DFT results

According to DFT-r2SCAN, RaAu2F8 (space group I-4) has an electric field gradient V_zz at Au of -16.1 ×10²¹ V/m², a (V_xx − V_yy)/V_zz at the Au site of 0.16, an absolute value of the nuclear quadrupole coupling constant of gold of 212 MHz and a highest ν_NQR(Au) of 107 MHz.